| compound | symmetry | method | remark | energy of the lowest plasmon for the best-conducting or the mean polarisation [eV] |
|---|---|---|---|---|
| HfN₆Ti₅ | C2/m | r²SCAN, for the best-conducting or the mean polarisation | - | 2.77 |
| S₃Y₄Zn | I4/mmm | r²SCAN, for the best-conducting or the mean polarisation | above a zero of ε1 at 0.79 eV that is too damped to count | 12.62 |
| Ir₂NiSc₄ | R-3m | r²SCAN, for the best-conducting or the mean polarisation | above a zero of ε1 at 0.86 eV that is too damped to count | 11.85 |
| Bi₂O₇Y₆ | P-4m2 | r²SCAN, for the best-conducting or the mean polarisation | - | 2.13 |